According to r²SCAN+rVV10, In₆SnBr₈ [R3̄, No. 148] has a ρ of 4.60 g/cm³, a decomposition energy (negative if stable) of 60 meV atom⁻¹ and an E_coh of 2.79 eV per atom.
At the r²SCAN+rVV10 level, Mg₂HgTe₃ [Cc, No. 9] shows a ρ of 5.18 g/cm³, a decomposition energy (negative if stable) of 12 meV atom⁻¹ and an E_coh of 2.71 eV per atom.
At the r²SCAN level, LaFeGe₃ [I4mm, No. 107] shows a ρ of 7.11 g/cm³, a decomposition energy (negative if stable) of 29 meV atom⁻¹, an E_coh of 4.49 eV per atom and a DOS(EF) of 0.33 per eV per atom.
At the r²SCAN level, Pd₃Se₈ [R3̄, No. 148] shows a ρ of 6.67 g/cm³, a decomposition energy (negative if stable) of 32 meV atom⁻¹, an E_coh of 3.19 eV per atom and a DOS(EF) of 0.58 per eV per atom.
According to r²SCAN+rVV10, Nb₄WSe₁₀ [Cmcm, No. 63] has a ρ of 6.82 g/cm³, a decomposition energy (negative if stable) of 13 meV atom⁻¹, an E_coh of 5.08 eV per atom and a DOS(EF) of 0.45 per eV per atom.
According to r²SCAN, Ba3IrO5 [Immm] has a ρ of 7.57 g/cm³, a decomposition energy (negative if stable) of 21 meV atom⁻¹, an E_coh of 5.32 eV per atom and a DOS(EF) of 0.24 per eV per atom.
According to r²SCAN+rVV10, LiPdSn₄ [I4/mcm, No. 140] has a ρ of 7.53 g/cm³, an E_coh of 3.59 eV per atom and a DOS(EF) of 0.335 per eV per atom.
According to PBEsol, Sc₈As₄Se₃ [C2/m, No. 12] has a ρ of 4.82 g/cm³, a decomposition energy (negative if stable) of 58 meV atom⁻¹ and a DOS(EF) of 0.45 per eV per atom.
According to PBEsol, Y₃Al₄ [Immm, No. 71] has a ρ of 3.98 g/cm³, a decomposition energy (negative if stable) of 36 meV atom⁻¹ and a DOS(EF) of 0.85 per eV per atom.
At the r²SCANh level, TlCu₇In₈S₁₆ [I4̄, No. 82] shows a ρ of 4.86 g/cm³ and a decomposition energy (negative if stable) of 56 meV atom⁻¹.
According to PBEsol, Sc4As3Se [Cmmm] has a ρ of 5.08 g/cm³, a decomposition energy (negative if stable) of 1 meV atom⁻¹ and a DOS(EF) of 0.24 per eV per atom.
According to r²SCAN, Ta3In [Pm-3n] has a ρ of 14.69 g/cm³, a decomposition energy (negative if stable) of 82 meV atom⁻¹, an E_coh of 6.49 eV per atom and a DOS(EF) of 1.60 per eV per atom.